DFT results

Mg4ZnNi3O8 (space group P-6m2); AM05+U (remark: doubtful: it includes the strain energy of another functional's geometry); alloy formation enthalpy from the P3m1 parent compounds MgZnO2 and MgNiO2: -103.2 meV per atom